First-principles data

DD-RSH-CAM run on cristobalite-like GeSe2 (I-42d), Mn on Ge's site finished: closest manganese–selenium distance, charge state -2 = 2.55 Å, Mn off-site displacement, q = -2 = 0.01 Å